First-principles data

trigonal NbW<sub>2</sub>MoS<sub>8</sub> (space group P3m1), neutral point defect V<sub>S</sub> (site 5 of 8), 36-atom simulation cell; r2SCAN+D3(BJ); density of states within about 0.4 eV of the Fermi energy: 0.235 states/eV per atom